A (100) slab of In<sub>2</sub>GaAlTe<sub>4</sub> in #121 (8.3 Å film) was studied in HSE06 hybrid DFT, where its EA equals 4.75 eV.